DFT results

## wurtzite GaN with 33.3% Gd on the cation sublattice, (0001) film at 0% biaxial strain, one quasi-random Ga32Gd16N48 cell, uniform polarization reversal through the layered hexagonal structure
HSE06 on r2SCAN+rVV10 geometries results
remark: 4f levels left out
calculated energy gap (at the transition state): 2.42 eV

## B4 Zn0.67Mg0.33O with 4.17% S occupancy of the anion site, stress-free, one quasi-random Zn32Mg16O46S2 cell, uniform polarization reversal through the layered hexagonal structure
HSE06 on r2SCAN+rVV10 geometries results
calculated energy gap (at the transition state): 2.93 eV

## Mg/Ta co-doped tetragonal ZrO2 (P42/nmc) with 6.25% Mg and 12.5% Ta on the cation sites, stress-free, one quasi-random Zr26Ta4Mg2O64 cell
HSE06 results
remark: not checked against measurements; the tetragonal cell is distorted, and is tetragonal only on average
calculated energy gap (counting any defect levels): 5.26 eV

## monoclinic P21/c Hf0.25Zr0.75O2 with 12.5% cation-site Ga doping and 3.12% of O sites vacant for charge compensation, stress-free, one quasi-random Zr21Hf7Ga4O62 cell
r2SCAN+rVV10 results
remark: not checked against measurements
calculated energy gap (counting any defect levels): 4.18 eV

## wurtzite GaN with As on 4.17% of the anion sites, stress-free, Ga48N46As2 cell
r²SCAN results
remark: the same calculation in HSE06 missed its lab check
calculated energy gap (counting any defect levels): 1.79 eV

## a bilayer of GaSe-type GaInS2 (S-Ga-In-S from the bottom) on SnSe2 in AbC BccB stacking, sites lettered from the bottom, anions in capitals, strained to a common lattice
LDA results
remark: not checked against measurements
calculated energy gap: 0.58 eV

## layered hexagonal (held flat) ZnO with Na on 8.33% of the cation sites and compensating vacancies on 4.17% of the O sites, stress-free, one quasi-random Zn44Na4O46 cell
HSE06 on r2SCAN+rVV10 geometries results
remark: this method missed its lab check
calculated energy gap (counting any defect levels): 2.17 eV

## antipolar orthorhombic Pbca HfO2 with a lutetium cation fraction of 6.25% and a compensating oxygen-vacancy concentration of 1.56% of O sites, clamped to the polar phase's (111) plane at -2% biaxial strain, in its own lowest orientation, one quasi-random Hf30Lu2O63 cell
LDA results
remark: not checked against measurements
calculated energy gap (counting any defect levels): 3.28 eV